Computed values

Calculations on an O atom (bonded to 1 Ga and 2 Zn; 3.14 Å from the defect) (the higher in shift of 2 such) at an O vacancy (charge 0; the missing O was bonded to 1 Ga and 3 Zn; nearest metals Ga at 1.4 Å, Zn at 1.7 Å, Zn at 1.7 Å, Zn at 2.3 Å and Zn at 3.3 Å) in amorphous In-Ga-Zn oxide (In:Ga:Zn = 1:1:2) with r2SCAN (remark: not checked against measurements; a learned potential made the glass; with the core hole its sign may differ) yield a ΔE_B(O 1s, initial state) with respect to the pristine-film O average of -0.04 eV and an O 1s binding energy shift without final-state effects, relative to the same atom in the absence of the defect of 0.03 eV.